HSE06 ΔSCF on r2SCAN geometries run on a-In–Ga–Zn–O with cation ratio In:Ga:Zn = 4:1:1, In atom (with a share of the trapped electrons; neighbours O at 2.10, 2.22, 2.28 and 2.31 Å; nearest metal Ga at 2.90 Å; 1.8 Å from the defect) at an O vacancy (charge 0; the missing O was bonded to 3 In and 1 Ga; nearest metals Ga at 1.5 Å, In at 1.8 Å, In at 2.3 Å, In at 2.8 Å and In at 3.8 Å) (remark: not checked against measurements; a learned potential made the glass) finished: In 3d core-level shift (CLS) from the mean In binding energy in the pristine film = -0.11 eV